Simulation summary

ZrTiO4 (zirconium titanate) [I-4m2], under biaxial strain of +1% in the (001) plane by PBE -> cell parameter a 3.958 angstrom, unit cell dimension c 10.13 angstrom, density ρ 4.248 g/cm³, mean nearest-neighbor separation 2.002 angstrom, minimum first-shell distance around Zr 2.056 angstrom, longest Zr–neighbour distance in the first coordination sphere 2.174 angstrom; vs observed: unstrained ZrTiO4 (orthorhombic, Pbcn): density 5.15 g/cm³ (theoretical density from unit cell)
CdSnO2 [P21/m] by PBE+D3(BJ) -> cell parameter a 5.092 angstrom, lattice parameter b 3.518 angstrom, unit cell dimension c 7.798 angstrom, density ρ 6.353 g/cm³, mean nearest-neighbor separation 2.137 angstrom, ∠(a, c) of the conventional cell 100.0 deg
Sr2ZrTiO6 [Pmm2] by PBE -> cell parameter a 4.060 angstrom, lattice parameter b 8.034 angstrom, unit cell dimension c 4.179 angstrom, density ρ 4.998 g/cm³, mean nearest-neighbor separation 2.094 angstrom
Cd6S3SeTe2 [P3m1], under biaxial strain of +3% in the (11-20) plane by LDA -> cell parameter a 4.321 angstrom, unit cell dimension c 21.57 angstrom, density ρ 5.430 g/cm³, mean nearest-neighbor separation 2.588 angstrom, minimum first-shell distance around Se 2.624 angstrom, longest Se–neighbour distance in the first coordination sphere 2.640 angstrom
HfPtSe4 [P2/m], pressure: 8 GPa by PBE+D3(BJ) -> cell parameter a 5.504 angstrom, lattice parameter b 3.662 angstrom, unit cell dimension c 5.795 angstrom, density ρ 9.815 g/cm³, mean nearest-neighbor separation 2.557 angstrom, minimum first-shell distance around Pt 2.506 angstrom
Nb2NiC2 [P4/mbm] by PBE -> cell parameter a 5.806 angstrom, unit cell dimension c 3.209 angstrom
Ta3Nb2N5 [Amm2], under biaxial strain of +0.5% in the (001) plane by r²SCAN -> cell parameter a 2.895 angstrom, lattice parameter b 2.957 angstrom, unit cell dimension c 25.43 angstrom, density ρ 12.18 g/cm³, mean nearest-neighbor separation 2.223 angstrom, minimum first-shell distance around Nb 2.243 angstrom
Mn6AlBSb [P-6], spin-unpolarized by PBE -> cell parameter a 6.596 angstrom, unit cell dimension c 2.833 angstrom, density ρ 7.611 g/cm³, mean nearest-neighbor separation 2.274 angstrom
KMgScN2 [P-4m2], uniaxial [001] strain of +2.4% by PBEsol -> cell parameter a 3.894 angstrom, unit cell dimension c 6.353 angstrom, density ρ 2.351 g/cm³, mean nearest-neighbor separation 2.304 angstrom, minimum first-shell distance around Mg 2.120 angstrom, longest Mg–neighbour distance in the first coordination sphere 2.120 angstrom
ReWS4 [Pm], +1.5% uniaxial strain along [100] by PBE+D3(BJ) -> cell parameter a 5.536 angstrom, lattice parameter b 3.118 angstrom, unit cell dimension c 6.276 angstrom, density ρ 7.980 g/cm³, mean nearest-neighbor separation 2.393 angstrom, minimum first-shell distance around Re 2.379 angstrom
ZrTiSi2 [P21/m] by PBEsol -> cell parameter a 5.138 angstrom, lattice parameter b 3.694 angstrom, unit cell dimension c 6.732 angstrom, density ρ 5.077 g/cm³, mean nearest-neighbor separation 2.528 angstrom, ∠(a, c) of the conventional cell 91.26 deg
Ga2TeSe [P-6m2], at 1 GPa by PBE+D3(BJ) -> cell parameter a 3.911 angstrom, unit cell dimension c 15.80 angstrom, density ρ 5.489 g/cm³, mean nearest-neighbor separation 2.500 angstrom, minimum first-shell distance around Ga 2.417 angstrom, longest Ga–neighbour distance in the first coordination sphere 2.630 angstrom
CaFe3Ru4O12 [Im-3] by PBE+U -> cell parameter a 7.581 angstrom
InBP2 [R3m], under biaxial strain of -2.4% in the (0001) plane by PBE -> cell parameter a 3.593 angstrom, unit cell dimension c 19.13 angstrom, density ρ 4.368 g/cm³, mean nearest-neighbor separation 2.123 angstrom, minimum first-shell distance around P 1.944 angstrom, longest P–neighbour distance in the first coordination sphere 2.160 angstrom
K2InBiI6 [Fm-3m], pressure: 3 GPa by PBEsol -> cell parameter a 11.77 angstrom, density ρ 4.736 g/cm³, mean nearest-neighbor separation 3.175 angstrom, minimum first-shell distance around I 2.923 angstrom, longest I–neighbour distance in the first coordination sphere 2.964 angstrom, volumetric strain -13.04 %
K2Te (potassium telluride) [P63/mmc] by LDA -> cell parameter a 5.665 angstrom, unit cell dimension c 7.327 angstrom, density ρ 3.356 g/cm³, mean nearest-neighbor separation 3.402 angstrom; vs observed: K2Te (fluorite, Fm-3m): density 2.52 g/cm³ (pycnometric)
MoO3 (molybdenum trioxide), two-dimensional structure by PBEsol -> cell parameter a 3.672 angstrom, lattice parameter b 3.852 angstrom, mean nearest-neighbor separation 1.760 angstrom, thickness between the outermost atoms 6.277 angstrom, minimum first-shell distance around O 1.672 angstrom, longest O–neighbour distance in the first coordination sphere 1.931 angstrom
LiMoP2O8 [P21/c], uniaxial [100] strain of -3% by PBE -> cell parameter a 4.920 angstrom, lattice parameter b 8.473 angstrom, unit cell dimension c 8.083 angstrom, density ρ 3.299 g/cm³, mean nearest-neighbor separation 1.590 angstrom, minimum first-shell distance around O 1.480 angstrom
Al7PAs6 [R3m] by PBE -> cell parameter a 4.028 angstrom, unit cell dimension c 69.06 angstrom, density ρ 3.436 g/cm³, mean nearest-neighbor separation 2.457 angstrom, minimum first-shell distance around As 2.471 angstrom, longest As–neighbour distance in the first coordination sphere 2.480 angstrom
TaSi3C4 [P3m1], uniaxial [0001] strain of +1.6% by PBE -> cell parameter a 3.156 angstrom, unit cell dimension c 10.79 angstrom, density ρ 5.590 g/cm³, mean nearest-neighbor separation 1.935 angstrom, minimum first-shell distance around Ta 2.053 angstrom, longest Ta–neighbour distance in the first coordination sphere 2.201 angstrom
MnCoPt3Pd3 [P-4m2], uniaxial [001] strain of -2.4% by PBE -> cell parameter a 3.935 angstrom, unit cell dimension c 7.629 angstrom, density ρ 14.32 g/cm³, mean nearest-neighbor separation 2.729 angstrom, minimum first-shell distance around Mn 2.759 angstrom, longest Mn–neighbour distance in the first coordination sphere 2.782 angstrom
HfSnSSe3 [P3m1], under biaxial strain of -1% in the (0001) plane by r²SCAN+D3(BJ) -> cell parameter a 3.706 angstrom, unit cell dimension c 12.34 angstrom, density ρ 6.402 g/cm³, mean nearest-neighbor separation 2.635 angstrom, minimum first-shell distance around Hf 2.653 angstrom, longest Hf–neighbour distance in the first coordination sphere 2.656 angstrom
WNbO4 [Cmmm], pressure: 4 GPa by PBE -> cell parameter a 7.065 angstrom, lattice parameter b 7.011 angstrom, unit cell dimension c 2.781 angstrom, density ρ 8.216 g/cm³, mean nearest-neighbor separation 1.997 angstrom, mean distance d_avg of the 6 nearest atoms from the W site 2.017 angstrom
TiSi [Cmmm], +2% biaxial strain in the (001) plane by PBE -> cell parameter a 3.728 angstrom, lattice parameter b 4.270 angstrom, unit cell dimension c 3.751 angstrom, density ρ 4.224 g/cm³, mean nearest-neighbor separation 2.644 angstrom, minimum first-shell distance around Ti 2.644 angstrom; vs observed: unstrained TiSi (orthorhombic, Pnma): density 4.32 g/cm³ (theoretical density)